When Br-exchanged hydroxylated wurtzite ZnO(0001) (initially 5.6 bridging OH per nm², 3.7 OH per nm² converted to Br) (periodic surface cell, 1.08 nm² in area) is calculated with rev-vdW-DF2//r2SCAN+rVV10 (remark: the polar slab has an unscreened field), the E_vac(modified) − E_vac(unmodified), each relative to the potential deep in the slab is 2.18 eV. We ran HSE06-D3(BJ)//r2SCAN+rVV10 on the reaction Si2H6(g) → SiH3* + SiH3* (dissociative adsorption) at the two atoms of one dimer (bare Si and bare Si) on H-terminated Si(001)-(2×1) apart from the reaction site, with one Sn atom in the nearest equivalent top-layer site not bonded to the reaction site (slab model with a 2.36 nm² lateral cell) (remark: not checked against measurements) and found that its binding energy before reaction (negative if bound) is -0.66 eV and its reaction energy ΔE, separated reactants → product is -2.89 eV. We ran scalar-relativistic r2SCAN on the lanthanum–bismuth neutral-atom pair in isolation (lowest-lying state found, classical elastic scattering, repulsive part of the interaction, Bi initially at rest, vs. La lab kinetic energy) (remark: not checked against measurements) and found that its nuclear stopping cross section at 166 eV is 534 eV Å², its nuclear stopping cross section at 499 eV is 1010 eV Å², its nuclear stopping cross section at 1665 eV is 1910 eV Å² and its nuclear stopping cross section at 4994 eV is 3190 eV Å². When the reaction H2(g) + CH3* → H* + CH4(g) (exchange with a surface group; the molecule's H atom bonds to the surface group's C atom, and the rest of the molecule stays on the surface) at a surface Ga atom on otherwise unpassivated GaAs(110) surface (with an H-terminated As neighbour, 1.35 nm² supercell) is calculated with ωB97M-V//r2SCAN+rVV10 (remark: not checked against measurements), the binding energy before reaction (negative if bound) is -0.12 eV, the ΔE_rxn from the separated reactants to the separated products is 0.02 eV, the E(adsorbed products) − E(separated reactants), before desorption is -0.24 eV and the E_des (product) is 0.26 eV. We ran ωB97X-D3(BJ) on gaseous HNsBu2⁺ (doublet, cation of: di-sec-butylamine) and found that its minimum Hirshfeld charge on a single CH₃ group is 0.06 e, its maximum Hirshfeld group charge q_max(CH₃) is 0.12 e, its net charge on each CH₂ group from Hirshfeld population analysis is 0.07 e, its net charge on each CH group from Hirshfeld population analysis is 0.11 e, its Hirshfeld charge of the NH group is 0.28 e and its lowest Hirshfeld group spin population ρs(CH₃) is 0.01. We ran r2SCAN-D4//ωB97X-D3(BJ) on the gas-phase dissociative ionization e⁻ + IrOBr4 → IrOBr3⁺ + Br + 2 e⁻ (remark: not checked against measurements) and found that its thermodynamic threshold energy at 0 K is 10.37 eV. We ran B2GP-PLYP-D3(BJ)//ωB97X-D3(BJ) on gaseous TaO(NH2) (name: amidooxotantalum) (remark: not checked against measurements) and found that its first vertical ionization energy is 7.11 eV, its adiabatic ionization energy is 7.05 eV, its EA (vertical) is 0.83 eV, its EA (adiabatic) is 1.01 eV and its vertical detachment energy of the anion is 1.26 eV. We ran PBE0-D3(BJ)//ωB97X-D3(BJ) on the gas-phase ion-pair formation e⁻ + SnH3(OH) → SnH3⁺ + OH⁻ + e⁻ (remark: not checked against measurements) and found that its thermodynamic threshold energy at 0 K is 9.75 eV. When the hydrogen–ruthenium neutral-atom pair in isolation (vs. Ecm, classical scattering on the repulsive part of V(r), lowest state found) is calculated with scalar-relativistic CCSD(T) (remark: not checked against measurements), the transport cross section at 100 eV is 1.05 Å², the transport cross section at 300 eV is 0.512 Å², the transport cross section at 1000 eV is 0.179 Å² and the transport cross section at 3000 eV is 0.0566 Å². We ran rev-vdW-DF2 on the elementary step MoO₂Br₂* + SiI₃* → MoO₂Br* + SiBrI₃* on Si-terminated Mo₃Si(110) (remark: this method puts whole depositions too far uphill) and found that its reaction energy relative to isolated adsorbed species, without coadsorbate interactions is 0.43 eV. When H2O adsorbed on dried amorphous SiO2, with strained, exposed Si and 1.4 free OH per nm² (coverage 0.69 per nm², reacted: split into OH (on Si) and H (on O), 1 O-H bond opened) is calculated with r2SCAN+rVV10 (remark: this method missed its lab check; one small patch, and a learned potential made the glass; the surface is metastable, as it has a lower form; other products may be lower), the adsorption energy of the reacted state relative to the gas-phase molecule (negative if exothermic) is -2.02 eV. When an O atom (bonded to 1 In, 1 Ga and 2 Zn at 1.87 to 2.27 Å) in amorphous 2:2:1 indium-gallium-zinc oxide (undefected host, quenched structure no. 6) is calculated with LAK on r2SCAN geometries (remark: such values missed their lab check; a learned potential made the glass), the nuclear quadrupole coupling constant C_Q of ¹⁷O is -3.48 MHz. We ran transition-state theory on r2SCAN+rVV10 on bis(ethylcyclopentadienyl)ruthenium adsorbed on a full inhibitor layer of bis(dimethylamino)dimethylsilane (bound by SiMe2(NMe2)2 + H* → SiC4H12N* + C2H7N; 1.7 per nm²) on amorphous HfO₂ with 6.7 OH per 100 Å² of surface (lateral cell area 1.19 nm², under 10 Pa of gas) (remark: not checked against measurements; one patch of a glass that a learned potential made; with estimated vibrations) and found that its log10 θeq of the intact molecule at 250 °C, neglecting reactions is -7.5. When the reaction Si3H8(g) + H* → SiH3* + Si2H6(g) (exchange with a surface group; the molecule's Si atom gives one of its own H atoms to the leaving group, and takes the surface's) at a surface Si atom on H-covered pseudomorphic Si₀.₇₅Ge₀.₂₅(001)-2×1 with the in-plane lattice of Si, film strain −1.0% (slab model with a 2.36 nm² lateral cell) is calculated with HSE06-D3(BJ)//r2SCAN+rVV10 (remark: not checked against measurements; one random arrangement of the alloy), the binding energy before reaction (negative if bound) is -0.67 eV, the ΔE_rxn from the separated reactants to the separated products is -0.33 eV, the E(adsorbed products) − E(separated reactants), before desorption is -0.70 eV and the E_des (product) is 0.38 eV. We ran r2SCAN + a Boltzmann size-effect model on the lithium copper silicide LiCu₂Si (Fm-3m) ((110)-oriented single crystal, current in the (110) plane at 90° to [1-10], completely diffuse boundary scattering at the surfaces) (remark: not checked against measurements; its bulk resistivity comes from a calculation that missed its lab check) and found that its electrical resistivity at T = 295 K for a square cross-section interconnect line with 5 nm width is 22.7 μΩ cm, its electrical resistivity at T = 295 K for a square cross-section interconnect line with 10 nm width is 14.3 μΩ cm and its electrical resistivity at T = 295 K for a square cross-section interconnect line with 20 nm width is 9.85 μΩ cm. We ran r2SCAN ΔSCF on r2SCAN+rVV10 geometries on a C atom (bonded to H and 2 O) of intact adsorbed HCOOH on amorphous Al2O3 with 7.2 OH per nm² (coverage 0.90 per nm²) (remark: not checked against measurements; one small patch, and a learned potential made the glass; the surface is metastable, as it has a lower form; at best metastable, as a reacted form is lower; less sure, as electrons probably drifted into a level that the hole pulls down) and found that its C 1s binding energy shift vs. gaseous HCOOH (reference C bonded to H and 2 O) is -0.62 eV and its final-state (screening) part of the C 1s shift (relative to C bonded to H and 2 O in gaseous HCOOH) is -1.71 eV.